Computed values

Task: estimate the PBEsol result for Ga2NAs (P3m1, #156) (ε_biax = +1.5% in the (11-20) plane, all other strains zero).
Answer: lowest optical phonon at the zone centre (negative if imaginary) 49.25 cm⁻¹

Task: estimate the r2SCAN result for Cu3S2 (R32, #155).
Answer: lowest optical phonon at the zone centre (negative if imaginary) 113.7 cm⁻¹

Q: What does PET-OMat-S (machine-learned potential) give for HfPtCuIn (F-43m, #216)?
A: The lowest optical phonon at the zone centre (negative if imaginary) is 86.16 cm⁻¹.

Q: What does HSE06 give for ZrTiSi2 (Amm2, #38)?
A: The lowest optical phonon at the zone centre (negative if imaginary) is 178.2 cm⁻¹.